First-principles data

Formula & Symmetry & Method & Crystallographic density D$_{x}$ [g/cc] & Cohesive energy E$_{c}$ [eV atom⁻¹] \\
\hline
orthorhombic HfLa$_{2}$Te$_{4}$Se & Pnma & r2SCAN+rVV10 & 7.45 & 5.14 \\